Ba2RuIrGa6 [Fm-3m], Ni substituting for Ru, 1 in 4 by DFT-PBEsol → density of states within about 0.4 eV of the Fermi level 0.363 states/eV per atom
monoclinic Pd8AgGa2 intermetallic [C2/m], (110) facet, 7.6-Å-thick slab by DFT-r2SCAN → density of states within about 0.2 eV of the Fermi level 0.469 states/eV per atom
triclinic AuSiAs [P1], neutral As-site vacancy (VAs), pure-element reservoirs, 36-atom supercell by DFT-PBEsol → formation energy 2.5 eV
monoclinic lithium gold sulfide LiAuS2 [C2/m] by DFT-HSE06 → volume 19 Å³ per atom
trigonal yttrium copper selenide YCuSe2 [P3m1] by DFT-r2SCAN → volume 23 Å³ per atom
barium indium oxide Ba4InO, (001) film, slab thickness of about 9 Å, indexed in the ordered cell, Ba atoms nearest the surface replaced with Pb by DFT (LDA) → work function 2.6 eV
orthorhombic zirconium titanium nitride ZrTi2N [Cmmm], neutral Zr interstitial (Zr_i), pure-element reservoirs, 36-atom supercell by DFT-HSE06 (remark: doubtful: it includes the strain energy of another functional's geometry) → formation energy 5.9 eV
cubic lithium cadmium antimonide Li2CdSb [Fm-3m], (110) facet, 9.5-Å-thick slab by DFT-r2SCAN → work function 3.6 eV
tetragonal barium palladium tin antimonide BaPd2SnSb [P4/nmm] by HISS (remark: doubtful) → density of states within about 0.2 eV of the Fermi level 0.369 states/eV per atom
tetragonal lanthanum yttrium selenide La4YSe5 [I4/m], (001) facet, 11.9-Å-thick slab by DFT-PBEsol → surface energy 0.6 J/m²
Rh8Al5Ga3 [P1] by TM (remark: doubtful: it includes the strain energy of another functional's geometry) → energy of mixing from RhAl and RhGa in the P213 structure 0.106 meV/atom
rhombohedral indium aluminum nitride InAl2N3 [R3], neutral Al-site vacancy (VAl) (site 2 of 2), pure-element reservoirs, 24-atom supercell by DFT-r2SCAN → formation energy 9.5 eV
Ga4P3Sb [Amm2], As substituting for Sb, 1 in 4 by PET-MAD-S 1.6 (machine-learned potential) → substitution energy -0.9 eV
tetragonal MgScIr4Ga2 intermetallic [P4/mmm], neutral Ir antisite on the Ga site (IrGa) (site 1 of 2), 32-atom host supercell by DFT-HSE06 → density of states within about 0.4 eV of the Fermi level 0.206 states/eV per atom
monoclinic TaSn2TiSe6S2 [Pm] by SOGGA (remark: doubtful: it includes the strain energy of another functional's geometry) → formation energy -0.6 eV per atom
hexagonal iron boride Fe7B3 [P6_3mc], neutral C interstitial (C_i), 40-atom host supercell by DFT-PBEsol → density of states within about 0.4 eV of the Fermi level 0.839 states/eV per atom, spin polarisation near the Fermi level -16.47 %, net spin moment of the cell 45.93 μB, largest spin moment on one atom 1.883 μB